DFT results

Ag in Fm-3m (in shear on (111) along [1-10], other stresses relaxed) was studied in DFT-r2SCAN, where its distance between the Ag-Ag neighbours that the load stretches most (at 0% shear strain) equals 2.903 Å, its distance between the Ag-Ag neighbours that the load stretches most (at 1.4% shear strain) equals 2.918 Å, its distance between the Ag-Ag neighbours that the load stretches most (at 3.5% shear strain) equals 2.944 Å, its distance between the Ag-Ag neighbours that the load stretches most (at 7% shear strain) equals 2.992 Å, its distance between the Ag-Ag neighbours that the load stretches most (at 10.5% shear strain) equals 3.047 Å and its distance between the Ag-Ag neighbours that the load stretches most (at 12.2% shear strain) equals 3.076 Å.
An O atom (in H2O2Zr; bonded to H and Zr) of the adsorbed product of the step O-H* + O-Zr(OH)3* → (O)2Zr(OH)2* + H2O (earlier: ZrCl4 binds at O-H and loses Cl as HCl, then H2O replaces the grafted group's Cl with OH, releasing HCl (three times)) on hydroxyl-covered monoclinic HfO2(-111) with OH densities of 2.3 nm⁻² (terminal) and 2.3 nm⁻² (bridging) (coverage 0.76 per nm²) was studied in PBEsol ΔSCF on r2SCAN+rVV10 geometries (remark: not checked against measurements; the product may have lower forms), where its core-level O 1s binding-energy shift (relative to O bonded to 2 H in gaseous H2O) equals -2.90 eV.
The etch step (*O)SiF3 + HF(g) + H2O(g) → *OH + H2O(g) + SiF4(g) (HF breaking the last Si-O back bond, with H2O as the proton's relay; once the site has reacted with 2 HF) on non-crystalline SiO2 with free OH at an areal density of 1.4 nm⁻² (at the Si that starts bonded to F at 1.56, F at 1.57, F at 1.58 and O at 1.59 Å, whose 1.59 Å bond breaks, 1.45 nm² cell) was studied in HSE06-D3(BJ)//r2SCAN+rVV10 with a ωB97M-V cluster correction (remark: not checked against measurements; one patch of a glass that a learned potential made; one site of one small amorphous model; the surface is metastable, as it has a lower form), where its co-adsorption energy of both molecules before reaction (negative if bound) equals -2.01 eV.
Au_Hf in HfZrO4 (hafnium zirconium oxide) in Pc, monoclinic (polar orthorhombic phase, Hf and Zr in alternate (001) planes, charge 0, spin 1/2, about C1 symmetry, nucleus: Au with 5 O at 2.00 to 2.20 Å, part of the defect, 2.2 Å from the atom with the most spin) was studied in DFT-HSE06, where its net spin on the atom (in its Voronoi cell) equals 0.335 electrons, its net s spin on the atom (in its PAW sphere) equals 0.008 electrons, its net p spin on the atom (in its PAW sphere) equals 0.005 electrons and its net d spin on the atom (in its PAW sphere) equals 0.303 electrons.